Simulation summary

DFT-r2SCAN predicts that the (0001) surface of TiPdAl in P63/mmc (ending in PdAl over Ti) has a work function φ of 4.61 eV.
r²SCAN+U predicts that the neutral Vac_O defect in Sr2NiMoO6 (strontium nickel molybdate) in I4/m (Wyckoff position 8h (0.22, 0.29, 0), in the O-rich limit) has an energy of formation of 4.60 eV.